Calculated properties

When the step Rh(acac)3* → Rh(acac)2* + acac* on the (111) face of rhodium precovered by 5.7 CO adsorbates per nm² (1.57 nm² cell, acac: acetylacetonate) is calculated with RPBE//rev-vdW-DF2 (remark: the saddle has no imaginary mode on a rigid slab; any barrier to entering the layer is left out; DFT didn't follow the whole path), the energy of the transition state relative to the gas-phase reactant is 3.98 eV.
We ran rev-vdW-DF2 on the reaction chd* → cyclo[CH2CHCHCHCHCH]* + H* on Mo(110) precovered with 2.3 (EtCp) per nm² (1.75 nm² cell, chd: 1,3-cyclohexadiene) (remark: this method missed its lab check on clean surfaces' barriers; any barrier to entering the layer is left out) and found that its energy of the transition state relative to the gas-phase reactant is -0.95 eV.
When the reaction Al(CH3CH(CH2)CH3)3* → Al(CH3CH(CH2)CH3)2* + CH3CH(CH2)CH3* on Al/Sc-terminated Al3Sc(111) precovered with 2.0 (MeCp) per nm² (cell cross-section 2.03 nm^2) is calculated with optB88-vdW//rev-vdW-DF2 (remark: the same calculation in rev-vdW-DF2 missed its lab check on clean surfaces' barriers; the surface itself rearranges; any barrier to entering the layer is left out), the energy of the transition state relative to the gas-phase reactant is -1.27 eV.
We ran r2SCAN+rVV10//rev-vdW-DF2 on *HCHO → *CH2 + *O on CH3*-precovered Ru(0001), 5.9 CH3* nm⁻² (cell cross-section 1.02 nm^2) (remark: the same calculation in rev-vdW-DF2 missed its lab check on clean surfaces' barriers; any barrier to entering the layer is left out) and found that its energy of the transition state relative to the gas-phase reactant is -0.31 eV.
We ran optB88-vdW//rev-vdW-DF2 on the reaction Co(tmeda)Cl2* → CoCl2* + tmeda* on Si-terminated CoSi2(111) precovered with 8.1 H per nm² (1.49 nm² cell, tmeda: tetramethylethylenediamine) (remark: the same calculation in rev-vdW-DF2 missed its lab check on clean surfaces' barriers; the layer has a lower arrangement that the search missed) and found that its energy of the transition state relative to the gas-phase reactant is -2.04 eV.
We ran optB88-vdW//rev-vdW-DF2 on the reaction Co(iPr-amd)2* → Co(iPr-amd)* + iPr-amd* on Co/Si-terminated CoSi(100) precovered with 1.9 N(CH3)2 per nm² (1.56 nm² cell, iPr-amd: N,N'-diisopropylacetamidinate) (remark: the same calculation in rev-vdW-DF2 missed its lab check on clean surfaces' barriers; the barrier may be far too high, as the path may not begin at the reactant's lowest pose; the surface itself rearranges; the layer rearranges into a higher form than its reference, and a lower one may exist; only an estimate, as no saddle converged) and found that its energy of the transition state relative to the gas-phase reactant is -0.91 eV.
We ran RPBE//rev-vdW-DF2 on the reaction Si2Cl6* → SiCl2SiCl3* + Cl* on Ni/Si-terminated NiSi(111) precovered with 0.6 iPr-dad per nm² (1.54 nm² cell, iPr-dad: 1,4-diisopropyl-1,4-diazabutadiene) and found that its energy of the transition state relative to the gas-phase reactant is 1.47 eV.
We ran rev-vdW-DF2 on MoI4* → MoI3* + I* on Mo3Si(110), Si-terminated, 3.7 N(CH3)2 nm⁻² precoverage (cell cross-section 1.35 nm^2) (remark: this method missed its lab check on clean surfaces' barriers; the barrier may be too high, as the path starts above the reactants' lowest state; the layer rearranges into a higher form than its reference, and a lower one may exist; the search may have missed a lower arrangement of the layer; any barrier to entering the layer is left out) and found that its energy of the transition state relative to the gas-phase reactant is -0.62 eV.
When the surface reaction SiH2I2_ad → SiHI2_ad + H_ad on Si-terminated TaSi2(10-12) in the presence of 6.5 coadsorbed I per nm² (cell cross-section 1.53 nm^2) is calculated with r2SCAN+rVV10//rev-vdW-DF2 (remark: the same calculation in rev-vdW-DF2 missed its lab check on clean surfaces' barriers; the barrier may be far too high, as the path may not begin at the reactant's lowest pose; the surface itself rearranges; the search may have missed a lower arrangement of the layer; a lower path, on which other bonds change too, may exist; any barrier to entering the layer is left out), the energy of the transition state relative to the gas-phase reactant is 1.94 eV.
When the reaction Cu(Me-amd)* → Cu(CH3NC(CH3)NCH2)* + H* on Al-terminated θ-CuAl2(001) precovered with 6.2 C2H5 per nm² (1.46 nm² cell, Me-amd: N,N'-dimethylacetamidinate) is calculated with RPBE//rev-vdW-DF2 (remark: the layer has a lower arrangement that the search missed; the surface itself rearranges; the layer rearranges into a higher form than its reference, and a lower one may exist), the energy of the transition state relative to the gas-phase reactant is 1.83 eV and the energy of the transition state less that on the clean surface, both relative to the gas is 3.94 eV.
We ran rev-vdW-DF2 on the reaction AlH3(N(CH3)3)* → AlH2(N(CH3)3)* + H* on Al-terminated γ-TiAl(110) precovered with 8.8 CH3 per nm² (cell cross-section 1.37 nm^2) (remark: this method missed its lab check on clean surfaces' barriers; the surface itself rearranges; counts from the reactant's rearranged layer; the search may have missed a lower arrangement of the layer; may include a further rebuilding of the surface; the layer is metastable) and found that its energy of the transition state relative to the gas-phase reactant is -0.68 eV and its energy of the transition state less that on the clean surface, both relative to the gas is 1.00 eV.
When SiH2Cl2(ads) → SiHCl2(ads) + H(ads) on WSi2(112) (tetragonal, Si termination, Cl precoverage 8.0 nm⁻²) (cell cross-section 1.24 nm^2) is calculated with optB88-vdW//rev-vdW-DF2 (remark: the same calculation in rev-vdW-DF2 missed its lab check on clean surfaces' barriers; the layer has a lower arrangement that the search missed; the surface itself rearranges; counts from the reactant's rearranged layer; the top may be too high, as its layer is in a higher form than the reactant's; may include a further rebuilding of the surface), the energy of the transition state relative to the gas-phase reactant is 1.78 eV and the energy of the transition state less that on the clean surface, both relative to the gas is 1.91 eV.